DFT results

Compound, Space group, Theory, Incompressibility [GPa]
orthorhombic Mn4V3Ge, "Pmmm, No. 47", r²SCAN, 104